Calculated properties

When a vacancy of P in zinc-blende GaP in F-43m (net spin 1 μB at charge 0 and 0 μB at charge -1) is calculated with DD-r2SCAN (remark: one charge is never the lowest (negative U)), the mass-weighted displacement ΔQ between the charge states (0/-1) is 8.81 amu^½ Å and the largest displacement of an atom between the charge states (0/-1) is 0.79 Å.
When thermal ALD of CoSi$_2$ on Co/Si-terminated CoSi$_2$(110) using Co(CO)$_3$(NO) and then SiH$_4$ (doses: 10 Pa for 2 s then 100 Pa for 10 s, with 5 s purges) is calculated with a mean-field microkinetic model on rev-vdW-DF2 (worse than guessing on published processes) (remark: this model missed its lab check; the model has no sink for the precursor's carbon, so any that stays limits growth; saturation is unsure, as dense layers rebuild the surface; no growth of CoSi2, with solid Si3N4 favoured; that may be false, as this functional puts deposition too far uphill), the net Co growth per cycle (200 °C) is 0.00 atoms/nm², the net Si growth per cycle (200 °C) is 0.00 atoms/nm², the net Co growth per cycle (300 °C) is 0.00 atoms/nm² and the net Si growth per cycle (300 °C) is 0.00 atoms/nm².
When an N vacancy near the Si$_3$N$_4$/Al$_{0.25}$Ga$_{0.75}$N interface, polar faces of Al$_{0.25}$Ga$_{0.75}$N (0.8 Å into the Al0.25Ga0.75N from interface 2, the N face, (000-1), of Al0.25Ga0.75N against Si3N4, total charge +1, reaction: the N vacancy + H2 → 2 H on its cations) is calculated with DFT-r2SCAN (remark: one path at one site in one model; the H2 is bound to the site; a doubtful saddle; no saddle lies above both ends; more than one step, with one saddle converged; the path dips below its end; not checked against measurements), the reverse barrier is 1.29 eV.
We ran HSE06 + one-dimensional multiphonon theory on a defect pair of a missing In atom and F replacing O in bixbyite In$_2$O$_3$ in Ia-3 (on the In site with 6 O neighbours at a mean 2.19 Å, net spin 1 μB at charge -1 and 0 μB at charge -2) (remark: one charge is never the lowest (negative U); other routes probably dominate; such values missed their lab check badly, and real capture can be far faster) and found that its direct multiphonon capture cross-section at 300 K (electron capture at charge -1) is 7.2e-19 cm², its direct multiphonon capture cross-section at 150 K (electron capture at charge -1) is 3.1e-19 cm², its direct multiphonon capture cross-section at 450 K (electron capture at charge -1) is 9.6e-19 cm², its direct multiphonon capture coefficient at 300 K (electron capture at charge -1) is 1.8e-11 cm³/s and its activation energy of the capture cross-section near 300 K (electron capture at charge -1) is 0.02 eV.
We ran harmonic transition-state theory on optB88-vdW//rev-vdW-DF2 on the surface reaction MoO$_2$I$_2$_ads → MoOI$_2$_ads + O_ads on Mo(321) with 7.2 × 10¹⁴ cm⁻² of preadsorbed CO (1.11 nm² cell) (remark: the same calculation in rev-vdW-DF2 missed its lab check on clean surfaces' barriers; the saddle has no imaginary mode on a rigid slab; the surface itself rearranges; the layer rearranges into a higher form than its reference, and a lower one may exist; may be too fast, as any rise to the separated fragments isn't counted) and found that its log10 of the reaction probability per collision from the gas (300 °C, if the layer doesn't block it) is 0.0.
When the band of the bend of OH bonded to Si (mixed with the Si-O stretch of OH bonded to Si; motion of the slab's own bonds; one mode per cell) at the reacting site before the step O-H* + Hf(NEt2)4 → O-Hf(NEt2)3* + HNEt2 on hydroxylated α-cristobalite SiO$_2$(101) (single silanols, 4.9 OH/nm²) (1.6 nm² cell) is calculated with DFT-PBEsol (remark: such values missed their lab check in r2SCAN+rVV10), the harmonic wavenumber is 991 cm-1.
When a defect pair of a missing Al atom and N replacing O in rhombohedral perovskite LaAlO$_3$ (in its lowest form at each charge) is calculated with DFT-HSE06 (remark: the pair may not be bound; not checked against measurements), the transition level above valence band (+1/-3) is 2.58 eV.
When a Si dangling bond (backed by three O) with added S near the interface of SiO2 on the polar faces of 4H-SiC (4.6 Å into the amorphous SiO2 from interface 1, the Si face, (0001), of 4H-SiC against SiO2) is calculated with TASK (remark: one site in one model; shallow levels aren't counted; a lower structure may be missing), the stable charge with the Fermi level at the VBM of 4H-SiC is 0.00 e and the stable charge with the Fermi level at the CBM of 4H-SiC is -1 e.
When a defect pair of Hf replacing Ga and Ca replacing Ga in β-Ga$_2$O$_3$ in C2/m (charge +1, spin 1/2, on the Ga site with 6 O at a mean 2.00 Å and the Ga site with 6 O at a mean 2.00 Å, about C1 symmetry, nucleus: Ca with 6 O at 2.15 to 2.31 Å, part of the defect, 2.29 Å from the atom with the most spin) is calculated with DFT-HSE06, the quadrupole coupling eQVzz/h of ⁴³Ca is -3.63 MHz, the field-gradient asymmetry η is 0.69, the net spin on the atom (in its Voronoi cell) is -0.001 electrons, the net s spin on the atom (in its PAW sphere) is -0.001 electrons and the net d spin on the atom (in its PAW sphere) is -0.001 electrons.
When an O vacancy (charge +2; 1.3 Å into the amorphous SiO2 from the interface at the N face (000-1) of GaN; nearest its centre are O at 1.8 Å, Si at 2.1 Å and O at 2.2 Å) in a stack of SiO2 on the polar faces of GaN is calculated with PBEsol on HSE06 geometries (remark: atoms' shifts narrowly missed their lab check; one small model of the interface; includes a wider rearrangement of the stack), the initial-state N 1s binding-energy shift caused by the defect (one atom 2.6 Å from the defect's centre) is 0.99 eV, the initial-state Si 2p binding-energy shift caused by the defect (one atom 2.7 Å from the defect's centre) is 0.87 eV, the initial-state N 1s binding-energy shift caused by the defect (one atom 2.7 Å from the defect's centre, the lower in value of 2 sorts there) is 0.96 eV, the initial-state N 1s binding-energy shift caused by the defect (one atom 2.7 Å from the defect's centre, the higher in value of 2 sorts there) is 1.08 eV, the initial-state O 1s binding-energy shift caused by the defect (one atom 2.8 Å from the defect's centre) is 1.37 eV and the initial-state Ga 2p binding-energy shift caused by the defect (one atom 3.1 Å from the defect's centre) is 1.01 eV.
When gaseous HfBr3 (name: hafnium tribromide) is calculated with binary-encounter-Bethe (BEB) theory on G0W0 levels//ωB97X-D3(BJ) (remark: not checked against measurements), the total electron-impact ionization cross section at 8 eV is 0.0169 Å², the total electron-impact ionization cross section at 10 eV is 0.282 Å², the total electron-impact ionization cross section at 12 eV is 0.931 Å², the total electron-impact ionization cross section at 15 eV is 4.19 Å², the total electron-impact ionization cross section at 20 eV is 8.72 Å² and the total electron-impact ionization cross section at 30 eV is 13.8 Å².
We ran binary-encounter-Bethe (BEB) theory on G0W0 levels//ωB97X-D3(BJ) on gaseous SnMe3(NH2) (name: amidotrimethyltin) (remark: not checked against measurements) and found that its electron-impact ionization rate coefficient (Maxwellian electrons, kT = 2 eV) is 4.8e-16 m³/s, its electron-impact ionization rate coefficient (Maxwellian electrons, kT = 3 eV) is 3.8e-15 m³/s, its electron-impact ionization rate coefficient (Maxwellian electrons, kT = 5 eV) is 2.4e-14 m³/s and its electron-impact ionization rate coefficient (Maxwellian electrons, kT = 10 eV) is 1.2e-13 m³/s.
When Pb replacing Hf in monoclinic HfO$_2$ in P2$_1$/c (charge +1, spin 1/2, about C1 symmetry) is calculated with DD-PBE0 on HSE06 geometries, the net spin on all the Hf atoms is -0.04 electrons, the net spin on all the O atoms is 1.04 electrons and the net spin on all the Pb atoms is 0.00 electrons.
When the recoil ejection of S from the surface of clean Cu(110) surface after addition of 11.2 S/nm² (kick along the outward normal to the S atom, which has 4 S-Cu bonds to the surface and is outermost, 0.72 nm² cell at 0 K) is calculated with r2SCAN+rVV10 on r2SCAN geometries (remark: the same calculation in r2SCAN missed its lab check on differences between elements' cohesive energies), the frozen-atom removal energy (to take neutral S far away with every atom frozen) is 5.71 eV.
We ran DFT-HSE06 on a defect pair of a missing Ga atom and B replacing Ga in GaAs (charge -1, spin 1, about Cs symmetry, nucleus: As with 1 B at 2.12 Å and 2 Ga at 2.50 Å, with the most spin) (remark: the isotropic part lacks core polarization; in a test radical the isotropic part was over 25% off the all-electron value) and found that its isotropic ⁷⁵As hyperfine coupling a is 167 MHz and its axial ⁷⁵As hyperfine coupling b (A∥ = a + 2b) is 67.9 MHz.
We ran RPBE//rev-vdW-DF2 on Al(C$_2$H$_5$)* → Al* + C$_2$H$_5$* (Ni$_2$Al$_3$(10-11), Al-terminated) (remark: the barrier may be too low, as DFT didn't follow the whole path) and found that its activation barrier from the adsorbed reactant is 0.97 eV.